Calculated properties

| Compound | Symmetry | Method | Enthalpy of mixing ΔH_mix from the Fm3̄m end members CaO and MgO [meV atom⁻¹] |
|---|---|---|---|
| CaMg₃O₄ | Pm3̄m | rigid-ion Morse (force field) | 140.5 |